Task: estimate the vdW-DF-C09 result for a nanosheet of Bi4Sb2Te9.
Answer: IP 5.23 eV

Q: What does LDA give for a sheet of AlOCl (space group Pmmn) (1 layer)?
A: The electron affinity χ is 1.78 eV.

Q: What does PET-OMat-S+D3(BJ) (machine-learned potential) give for the point defect V_{Zr}^{×} in ZrO2 (space group Pbcn, orthorhombic) (24-atom simulation cell, Zr-rich chemical potentials)?
A: The ΔEf is 17.31 eV.

Q: What does SevenNet-l3i5+D3(BJ) (machine-learned potential) give for a sheet of Bi2Sb2SeTe5 (space group Pm) (2 layers)?
A: The cleavage energy is 0.45 J/m².

Q: What does LAK give for tetragonal SrZrO3 (remark: doubtful: it includes the strain energy of another functional's geometry)?
A: The formation energy is -3.65 eV/atom.
Experimentally, SrZrO3 (Pnma) has a formation enthalpy of -1778.2 kJ/mol (298 K).

Q: What does PBEsol give for Si substituting for B (site 1 of 3) in Al2B3N4P (space group Imm2) (6.67% Si)?
A: The calculated widest gap in the density of states around EF is 0.637 eV and the calculated HOMO-LUMO energy gap ΔEHL is 0.000 eV.

Task: estimate the PBEsol result for a MgCd2Te3(010) slab (space group Imm2, orthorhombic) (20.6 Å thick layer).
Answer: electron affinity χ 4.07 eV

Q: What does r²SCAN give for CdMgZn4O6 (space group R3) (remark: doubtful: it includes the strain energy of another functional's geometry)?
A: The energy relative to the composition-weighted average of CdZn5O6 and CdMg5O6 in their R3 forms is -1.289 meV per atom.